Calculated properties

When Si-O bond breaking by the HF/H$_3$O⁺ pair in the water-solvated Si(CH$_3$)(OH)$_2$-OH cluster model of a low-dielectric-constant organosilicate (explicit solvation by 3 extra waters, 1 molar etchant in preassociated form, associative channel) is calculated with ωB97M-V/SMD//B3LYP-D4 (remark: this method missed its lab check), the overall free-energy barrier ΔG‡ (25 °C, largest climb from the reactants or any earlier minimum) is 65.0 kJ/mol and the common logarithm of the transition-state theory (TST) rate per bond per second with 1 molar pre-associated etchant at 25 °C is 1.4. We ran ωB97M-V/C-PCM//B3LYP-D4 on the aqueous cleavage of the Si-N bond of Si(NH2)2-NH in the ring Si(NH2)2NH(SiH2NH) (a cluster model of silicon nitride) by F⁻ (1 M etchant, 3 more waters treated explicitly, associative channel) (remark: this method missed its lab check; ωB97M-V's Si-N barriers are far below those from measured etch rates) and found that its overall free-energy barrier ΔG‡ (25 °C, largest climb from the reactants or any earlier minimum) is 57.9 kJ/mol and its log10 of the pseudo-first-order Eyring rate constant per bond in s⁻¹ at 25 °C and 1 mol/L etchant is 2.7. We ran PBE0-D3(BJ)/SMD//B3LYP-D4 on Si–Si bond oxidation in Si(SiH$_3$)(OH)$_2$-SiH$_3$ (Si cluster model) by aqueous HO$_2$⁻ (explicit solvation by 3 extra waters, 1 molar etchant, oxidation in more than one elementary step) (remark: this method missed its lab check) and found that its overall free-energy barrier ΔG‡ (25 °C, largest climb from the reactants or any earlier minimum) is 39.5 kJ/mol and its log10 of the pseudo-first-order Eyring rate constant per bond in s⁻¹ at 25 °C and 1 mol/L etchant is 5.9. When the oxidation of the SiGe model compound Si(GeH$_3$)$_2$(OH)–H at the Si–H bond with HO$_2$⁻ in aqueous solution (explicit solvation by 3 extra waters, 1 molar etchant, oxidation in more than one elementary step) is calculated with LC-ωPBE-D3(BJ)/SMD//B3LYP-D4 (remark: this method missed its lab check), the overall free-energy barrier ΔG‡ (25 °C, largest climb from the reactants or any earlier minimum) is 94.5 kJ/mol and the log10 of the pseudo-first-order Eyring rate constant per bond in s⁻¹ at 25 °C and 1 mol/L etchant is -3.8. We ran r2SCAN-D4/SMD//B3LYP-D4 on the aqueous cleavage of the Si-Si bond of Si(OH)3-SiH3 (a cluster model of silicon) by F⁻ with NH4⁺ (3 further explicit waters, etchant at 1 mol/L, its parts already together, an alternative to the lowest path found, associative path) (remark: this method missed its lab check) and found that its overall free-energy barrier ΔG‡ (25 °C, largest climb from the reactants or any earlier minimum) is 58.4 kJ/mol. When the aqueous oxidation of the Ge-Si bond of GeH2(SiH3)-SiH3 (a cluster model of SiGe) by H2O2 with NH3 (3 further explicit waters, etchant at 1 mol/L, its parts already together, multistep oxidation) is calculated with LC-ωPBE-D3(BJ)/SMD//B3LYP-D4 (remark: this method missed its lab check; the vibrations don't confirm a saddle; ωB97M-V's barriers for Ge and SiGe are far above those from measured etch rates), the overall free-energy barrier ΔG‡ (25 °C, largest climb from the reactants or any earlier minimum) is 102.9 kJ/mol and the common logarithm of the transition-state theory (TST) rate per bond per second with 1 molar pre-associated etchant at 25 °C is -5.2. When the cleavage of the Ge–Sn bond by aqueous HF$_2$⁻ in the Ge(OH)$_3$-SnH$_3$ cluster model of GeSn (1 M etchant, 3 more waters treated explicitly, associative channel) is calculated with PBE0-D3(BJ)/SMD//B3LYP-D4 (remark: this method missed its lab check), the overall free-energy barrier ΔG‡ (25 °C, largest climb from the reactants or any earlier minimum) is 110.4 kJ/mol and the log10 of the pseudo-first-order Eyring rate constant per bond in s⁻¹ at 25 °C and 1 mol/L etchant is -6.5. We ran ωB97M-V/C-PCM//B3LYP-D4 on the silicon nitride wet-etch step in which aqueous H$_3$O⁺ breaks the Si-N bond of the model cluster Si(NH$_2$)$_3$-NHSiH$_3$ by acid hydrolysis (1 M etchant, 3 more waters treated explicitly, associative channel) (remark: this method missed its lab check; probably overstates the barrier, as another protonated group would leave first; another path, with a much lower barrier, may be taken instead; ωB97M-V's Si-N barriers are far below those from measured etch rates) and found that its overall free-energy barrier ΔG‡ (25 °C, largest climb from the reactants or any earlier minimum) is 62.4 kJ/mol and its log10 of the pseudo-first-order Eyring rate constant per bond in s⁻¹ at 25 °C and 1 mol/L etchant is 1.9.